First-principles data

With GGA-PBEsol, we obtain for BeCd3Te3S (Cm) a bulk modulus of 50 GPa. Calculations on β-Y2Si2O7 (C2/m) with DFT-LDA yield a formation energy of -3.56 eV/atom. With MACE-MPA-0+D3(BJ) (machine-learned potential), we obtain for NaAg3ZrTe4 (P-43m) (remark: without LO-TO splitting) a highest zone-center phonon frequency of 221 cm-1. With MACE-MPA-0 (machine-learned potential), we obtain for CaFeOS (Cmc21) (remark: doubtful: it relaxed to a cell whose proportions differ from the given one's by over 8%) a shear modulus (Hill average) of 23.40 GPa, a Young's modulus (Hill average) of 62.23 GPa, a highest zone-centre vibration of the computed cell of 437.4 cm⁻¹, a Poisson's ratio (Hill average) of 0.330, a longitudinal speed of sound in a polycrystal of 5.296 km/s and a transverse speed of sound in a polycrystal of 2.671 km/s.